| Formula | System | Method | Remark | Areal resistance [fΩ m²] | Average probability of electron reflection [%] | Areal Landauer conductance [×10¹⁵ S/m²] |
|---|---|---|---|---|---|---|
| hcp Re bicrystal boundary of symmetric tilt type, GB plane (30-31), tilt axis [1-210] | - | r²SCAN + Landauer transport | this method missed its lab check; may depend on the cell's size; may not be converged | 1.09 | 55.2 | 0.5045 |
| all-(111) fcc Ir/rock-salt TiN/fcc Ir junction with 7 atomic planes of N-terminated TiN | layers named in order from the bottom, domain matching 16:13:16 in surface cells, strain within 0.5%, close-packed rows offset in azimuth by 14° then 14° relative to the preceding layer, one lead twinned relative to the other | LAK + Landauer transport | the same calculation in r2SCAN missed its lab check on sharp joins of pure metals; an idealized interface; a lower structure may exist | 2.32 | 81.1 | 0.3496 |